Calculated properties

* SrZrO3 in Pm-3m, on the lattice of BaZrO3: optB88-vdW calculated band-gap energy 3.18 eV
* CdZn2Se3 in P3m1, #156: PBE0@PBE calculated band-gap energy 2.41 eV
* Cs2PbO3 in Cmcm, #63, +3% (001) biaxial strain: HSE06@PBE calculated band-gap energy 2.77 eV
* Na4LiBr5 in I4/mmm, #139: HSEsol calculated band-gap energy 5.12 eV
* TiNb2TaSi4 in Pmm2, #25: PBEsol calculated band-gap energy 0.00 eV
* LiCl in I4/mmm, #139: HSE06@PBE calculated band-gap energy 6.96 eV; vs measured: LiCl (NaCl structure, Fm-3m): band gap 9.4 eV
* Y2ScInN4 in Cm, #8, +1% (001) biaxial strain: r2SCAN calculated band-gap energy 1.34 eV
* Ti2CS2 in I4/mmm, #139, +1% (001) biaxial strain: optB88-vdW calculated band-gap energy 0.00 eV